| Compound | Space group | Theory | Lattice constant a [Å] | Lattice constant c [Å] | Density [g/cm³] | Mean distance to the nearest neighbour [Å] | Shortest distance from O to its first shell of neighbours [Å] | Longest distance from O to its first shell of neighbours [Å] |
|---|---|---|---|---|---|---|---|---|
| rhombohedral Ba2LaSbO6 | R-3 | PBEsol | 6.114 | 14.73 | 6.595 | 2.186 | 2.008 | 2.008 |